Simulation summary

monoclinic InGa$_2$AsSb$_2$ [Pm, #6], Se substituting for As (next to 4 Ga), 1 in 4; r2SCAN meta-GGA; a-axis lattice constant 7.543 Å; unit cell dimension b 4.376 Å; lattice constant c 10.62 Å; average of the 4 shortest interatomic distances from the doping site 2.635 Å; relative variation of the volume per atom 1.626 %